Compound	Case	Theory	Remark	Result
gas-phase reaction SnF2(OH)2 → SnF2(OH) + OH	-	r2SCAN-D4//PBE0-D3(BJ)	not checked against measurements	bond dissociation enthalpy at 298 K 344.8 kJ mol⁻¹
the gas-phase reaction IrCp(cod) → Ir(cod) + Cp	cod: 1,5-cyclooctadiene	CCSD(T)//PBE0-D3(BJ)	not checked against measurements	bond dissociation enthalpy at 298 K 484.0 kJ mol⁻¹
gas-phase reaction Mn(mmp)2 → Mn(mmp) + mmp	mmp: 1-methoxy-2-methyl-2-propoxo	r2SCAN-D4//PBE0-D3(BJ)	not checked against measurements	bond dissociation enthalpy at 298 K 392.8 kJ mol⁻¹
gas-phase reaction Fe(cod)(CO)3 → Fe(CO)3 + cod	cod: 1,5-cyclooctadiene	r2SCAN-D4//PBE0-D3(BJ)	not checked against measurements	bond dissociation enthalpy at 298 K 225.1 kJ mol⁻¹
the gas-phase reaction GeCl(OiPr)3 → GeCl(OiPr)2 + OiPr	-	ωB97M(2)//PBE0-D3(BJ)	not checked against measurements	bond dissociation enthalpy at 298 K 391.1 kJ mol⁻¹
gas-phase reaction GaBr3(thf) → GaBr3 + THF	thf: tetrahydrofuran	CCSD(T)//PBE0-D3(BJ)	-	bond dissociation enthalpy at 298 K 114.7 kJ mol⁻¹
gas-phase reaction AlF3(NH2Me) → AlF3 + MeNH2	-	r2SCAN-D4//PBE0-D3(BJ)	this method missed its lab check	bond dissociation enthalpy at 298 K 183.8 kJ mol⁻¹
gas-phase reaction Mo(NtBu)2(OH)2 → Mo(NtBu)2(OH) + OH	-	r2SCAN-D4//PBE0-D3(BJ)	not checked against measurements	bond dissociation enthalpy at 298 K 431.8 kJ mol⁻¹
gas-phase reaction Ta(NMe2)2 → Ta(NMe2) + NMe2	-	CCSD(T)//PBE0-D3(BJ)	not checked against measurements; the program warned about an electronic state	bond dissociation enthalpy at 298 K 409.8 kJ mol⁻¹
gas-phase reaction ZnMe(OEt) → Zn(OEt) + Me	-	PBE0-D3(BJ)	the same calculation in ωB97M-V missed its lab check	bond dissociation enthalpy at 298 K 305.4 kJ mol⁻¹; entropy change of the reaction at 298 K and 1 bar 142 J/(mol K)
gas-phase reaction AlMeCl2(NCMe) → AlMeCl2 + MeCN	NCMe: acetonitrile	ωB97M-V//PBE0-D3(BJ)	this method missed its lab check	bond dissociation enthalpy at 298 K 96.2 kJ mol⁻¹; ΔG$_{rxn}$ at 298 K and 1 bar 56 kJ mol⁻¹; ΔG$_{rxn}$ at 500 K and 1 bar 28 kJ mol⁻¹; ΔG$_{rxn}$ at 700 K and 1 bar -1 kJ mol⁻¹
gas-phase reaction Mo(C6H6)2 → Mo(C6H6) + C6H6	-	r2SCAN-D4//PBE0-D3(BJ)	not checked against measurements	bond dissociation enthalpy at 298 K 344.0 kJ mol⁻¹